BaAg(SO4)2 in C2/m by r2SCAN shifted to the HSE06 gap => theoretical onset above band gap 0.05 eV, onset of direct absorption at 10 per μm 2.28 eV, direct absorption at 589 nm 0.00 per μm, efficiency of an ideal solar cell 0.5 μm thick by direct absorption 16.2 %
hexagonal Cs3Fe2Br9 in P63/mmc, no. 194 by r2SCAN+U+rVV10 shifted to the HSE06 gap => theoretical onset above band gap 0.07 eV, onset of direct absorption at 10 per μm 2.75 eV, direct absorption at 589 nm 0.00 per μm, efficiency of an ideal solar cell 0.5 μm thick by direct absorption 10.3 %
monoclinic C7H5CuN4S in P21/c, no. 14 by r2SCAN+rVV10 shifted to the HSE06 gap => theoretical onset above band gap 0.05 eV, onset of direct absorption at 10 per μm 2.76 eV, direct absorption at 589 nm 0.00 per μm, efficiency of an ideal solar cell 0.5 μm thick by direct absorption 10.9 %
monoclinic Rb2Ce2VSe6 in C2/m, no. 12 by r2SCAN+rVV10 shifted to the HSE06 gap => theoretical onset above band gap 0.12 eV, onset of direct absorption at 10 per μm 0.66 eV, direct absorption at 589 nm 17 per μm, efficiency of an ideal solar cell 0.5 μm thick by direct absorption 0.4 %
tetragonal BaPd2S3 in P41212, no. 92 by r2SCAN shifted to the HSE06 gap => theoretical onset above band gap 0.47 eV, onset of direct absorption at 10 per μm 2.57 eV, direct absorption at 589 nm 0.00 per μm, efficiency of an ideal solar cell 0.5 μm thick by direct absorption 13.0 %
h-erbium manganite by r2SCAN+U shifted to the HSE06 gap (remark: 4f levels left out) => theoretical onset above band gap 0.01 eV, onset of direct absorption at 10 per μm 4.03 eV, direct absorption at 589 nm 0.00 per μm, efficiency of an ideal solar cell 0.5 μm thick by direct absorption 9.7 %
monoclinic YbTaF7 in P21/m, no. 11 by r2SCAN shifted to the HSE06 gap+SOC => theoretical onset above band gap 0.00 eV, onset of direct absorption at 10 per μm 1.37 eV
rhombohedral Sr13Y6F43 in R3, no. 146 by r2SCAN shifted to the HSE06 gap => theoretical onset above band gap 0.76 eV, onset of direct absorption at 10 per μm 2.01 eV, direct absorption at 589 nm 18 per μm, efficiency of an ideal solar cell 0.5 μm thick by direct absorption 9.8 %
CrAt3 in R-3 by r2SCAN+rVV10 shifted to the HSE06 gap => theoretical onset above band gap 0.24 eV, onset of direct absorption at 10 per μm 1.69 eV, direct absorption at 589 nm 35 per μm, efficiency of an ideal solar cell 0.5 μm thick by direct absorption 25.8 %
monoclinic Sc2Ti4O9 in Cc, no. 9 by r2SCAN+U shifted to the HSE06 gap => theoretical onset above band gap 0.09 eV, onset of direct absorption at 10 per μm 2.55 eV, direct absorption at 589 nm 0.00 per μm, efficiency of an ideal solar cell 0.5 μm thick by direct absorption 17.6 %
wurtzite lanthanum nitride in P63mc, no. 186 by r2SCAN shifted to the HSE06 gap => theoretical onset above band gap 0.49 eV, onset of direct absorption at 10 per μm 3.47 eV, direct absorption at 589 nm 0.00 per μm, efficiency of an ideal solar cell 0.5 μm thick by direct absorption 8.1 %
orthorhombic Ca2MnTe3 in Cmcm, no. 63 by r2SCAN+rVV10 shifted to the HSE06 gap => theoretical onset above band gap 0.53 eV, onset of direct absorption at 10 per μm 2.81 eV, direct absorption at 589 nm 0.00 per μm, efficiency of an ideal solar cell 0.5 μm thick by direct absorption 8.5 %